Simulation summary

* ZrO2 (space group Pbcn): r2SCAN density 5.48 g/cm³, energy above competing phases 41 meV/atom, cohesive energy 7.49 eV/atom [observed: ZrO2 (phase not stated): density 5.7 g/cm³ (298 K), cohesive energy 7.573 eV per atom (heats of formation)]
* zircon-type LuVO4 (space group I41/amd): r2SCAN density 6.30 g/cm³, energy above competing phases -195 meV/atom, cohesive energy 6.64 eV/atom [observed: density 6.23 g/cm³ (zircon type)]
* pyrochlore Sc2Si2O7 (space group Fd-3m): r2SCAN density 4.28 g/cm³, energy above competing phases 71 meV/atom, cohesive energy 6.74 eV/atom [observed: density 4.28 g/cm³ (pyrochlore)]
* BaAgScTe3 (barium silver scandium telluride) (space group Cmcm): r2SCAN+rVV10 density 6.15 g/cm³, energy above competing phases 21 meV/atom, cohesive energy 4.20 eV/atom
* C51O (space group R3): HSE06 density 3.57 g/cm³, energy above competing phases 217 meV/atom
* Sm6Os5Be7 intermetallic (space group P63/mcm): r2SCAN density 10.65 g/cm³, energy above competing phases 141 meV/atom, states at Fermi level 0.51 per eV per atom
* LiSr15(O2)16 (space group Cm): r2SCAN0 density 4.63 g/cm³, energy above competing phases 27 meV/atom
* Gd2Te2Se (space group R-3m): r2SCAN density 6.33 g/cm³, energy above competing phases 101 meV/atom, cohesive energy 4.74 eV/atom
* CsAgHfTe2S (space group P21/m): r2SCAN+rVV10 density 6.50 g/cm³, energy above competing phases -8 meV/atom, cohesive energy 4.26 eV/atom
* ZnInF3 (space group Pm-3m): r2SCAN+rVV10 density 5.73 g/cm³, energy above competing phases 65 meV/atom, cohesive energy 3.66 eV/atom
* HfSb2O7 (space group C2/c): r2SCAN density 7.50 g/cm³, energy above competing phases 24 meV/atom, cohesive energy 5.24 eV/atom
* LuWN3 (lutetium tungsten nitride) (space group C2/c), NSP calculation: r2SCAN density 9.44 g/cm³, cohesive energy 6.48 eV/atom
* Mg4Se3Br2 (space group Fdd2): r2SCAN+rVV10 density 4.04 g/cm³, energy above competing phases 3 meV/atom, cohesive energy 3.59 eV/atom
* Ca3CdZnAs2S2 (space group R-3m): r2SCAN+rVV10 density 4.18 g/cm³, energy above competing phases 29 meV/atom, cohesive energy 3.94 eV/atom
* Ag8ZnGa7O16 (silver zinc gallium oxide) (space group R-3m): r2SCAN density 7.24 g/cm³, energy above competing phases 14 meV/atom, cohesive energy 4.15 eV/atom, states at Fermi level 0.21 per eV per atom
* BaLaH2OF (space group P4/nmm): r2SCAN+rVV10 density 4.88 g/cm³, energy above competing phases 41 meV/atom, cohesive energy 4.88 eV/atom
* Cd6Zn(SH)S6Cl (space group Pm): r2SCAN+rVV10 density 4.42 g/cm³, energy above competing phases 27 meV/atom, cohesive energy 2.97 eV/atom
* NiPd2AlSi2 (nickel palladium aluminum silicide) (space group Pnma): r2SCAN density 7.01 g/cm³, energy above competing phases 84 meV/atom, cohesive energy 4.86 eV/atom, states at Fermi level 0.22 per eV per atom
* BaNiGaO (barium nickel gallium oxide) (space group P4/nmm): r2SCAN density 6.58 g/cm³, cohesive energy 4.52 eV/atom, states at Fermi level 0.274 per eV per atom
* Ti3C2N (space group Immm): r2SCAN density 5.06 g/cm³, energy above competing phases -4 meV/atom, states at Fermi level 0.25 per eV per atom
* CsCa3Nb4O13 (cesium calcium niobium oxide) (space group Pmc21): r2SCAN density 4.72 g/cm³, energy above competing phases 0 meV/atom, cohesive energy 6.39 eV/atom, states at Fermi level 0.09 per eV per atom
* RuIr4Pd2Hg2CdGa6 (space group Pmm2): r2SCAN density 13.48 g/cm³, energy above competing phases 33 meV/atom, cohesive energy 4.28 eV/atom, states at Fermi level 0.24 per eV per atom
* CsSc8Te10 (cesium scandium telluride) (space group P-3): r2SCAN density 5.32 g/cm³, energy above competing phases 7 meV/atom, cohesive energy 4.34 eV/atom, states at Fermi level 0.40 per eV per atom
* Pd3Se6S2 (space group R-3): r2SCAN density 6.30 g/cm³, energy above competing phases 40 meV/atom, cohesive energy 3.27 eV/atom, states at Fermi level 0.37 per eV per atom